First-principles data

## Cd2Al8Sb2AsP5Se2 in No. 6
WC results
remark: doubtful: it includes the strain energy of another functional's geometry
energy of formation: -0.4 eV/atom

## ZrSn3Se8 in No. 10
LDA results
remark: doubtful: it includes the strain energy of another functional's geometry
energy of formation: -0.5 eV/atom

## TaWNi12Ga2 in No. 139
LDA results
remark: doubtful: it includes the strain energy of another functional's geometry
energy of formation: -0.3 eV/atom

## Sr2CaIn2As4 in No. 12
PBEsol results
energy of formation: -0.8 eV/atom

## Sn3GeRuP4 in No. 1
MS-PBEl results
remark: doubtful: it includes the strain energy of another functional's geometry
energy of formation: -0.1 eV/atom

## Co4Ru2NiPdCu6 in No. 38
r2SCAN results
energy of formation: 0.1 eV/atom

## PtNi4CuAl4 in No. 38
PBEsol results
energy of formation: -0.6 eV/atom

## CaHfNi2 in No. 123
HSE06 results
remark: doubtful: it includes the strain energy of another functional's geometry
energy of formation: -0.3 eV/atom

## YNbAsO in No. 129
PBEsol results
energy of formation: -2.0 eV/atom

## Y2ScWHf3N8 in C2/m
PBEsol results
energy of formation: -1.7 eV/atom

## Sc4AgCu2Ga in No. 166
PBEsol results
energy of formation: -0.4 eV/atom

## Pd3Cd in P63/mmc
HSE06 results
energy of formation: -0.4 eV/atom

## Mo3WRh8 in No. 8
PBEsol results
energy of formation: -0.3 eV/atom

## Ba4Mg3Cd in Im-3m
PET-OMat-S (machine-learned potential) results
energy of formation: -0.1 eV/atom

## NaLiMnI4 in No. 82
LDA results
remark: doubtful: it includes the strain energy of another functional's geometry
energy of formation: -1.0 eV/atom

## ilmenite-type CuVO3 in No. 148
AM05 results
remark: doubtful: it includes the strain energy of another functional's geometry
energy of formation: -1.9 eV/atom

## HfZr2CN2 in I4/mmm
r2SCAN-L results
remark: doubtful: it includes the strain energy of another functional's geometry
energy of formation: -1.7 eV/atom

## Nb2WS4Se2 in No. 8
PET-OMAD-S (machine-learned potential) results
remark: doubtful: it includes the strain energy of another functional's geometry
energy of formation: -1.0 eV/atom

## Pd6TeSe7 in No. 8
HSE06+D3(BJ) results
remark: doubtful: it includes the strain energy of another functional's geometry
energy of formation: -0.3 eV/atom

## NbMo4WCN5 in No. 6
HSE06 results
energy of formation: -0.4 eV/atom

## Hf4GaSi in No. 97
HSE06 results
energy of formation: -0.6 eV/atom

## MgZn2S3 in No. 44
WC results
remark: doubtful: it includes the strain energy of another functional's geometry
energy of formation: -1.0 eV/atom

## CaTl3 in No. 221
HSE06 results
remark: doubtful: it includes the strain energy of another functional's geometry
energy of formation: -0.2 eV/atom

## LiAlSiGeO6 in No. 3
LDA results
energy of formation: -2.7 eV/atom

## Li3Tl2Br5 in No. 12
GAM results
remark: doubtful: it includes the strain energy of another functional's geometry
energy of formation: -1.3 eV/atom

## Sr2CaO3 in No. 164
r2SCAN results
energy of formation: -3.0 eV/atom

## InAlN2 in No. 33
optB88-vdW results
remark: doubtful: it includes the strain energy of another functional's geometry
energy of formation: -0.9 eV/atom

## La6C2BiSb in No. 225
HSE06 results
energy of formation: -0.6 eV/atom

## Ta2NbWRu2 in No. 65
PBEsol results
energy of formation: -0.3 eV/atom

## AgAuPdSn in No. 156
PBEsol results
energy of formation: -0.1 eV/atom

## Ca3AuSn3Ge2 in No. 189
HSE06 results
remark: doubtful: it includes the strain energy of another functional's geometry
energy of formation: -0.5 eV/atom

## AlGa3S4Se2 in Cm
PBEsol results
energy of formation: -0.7 eV/atom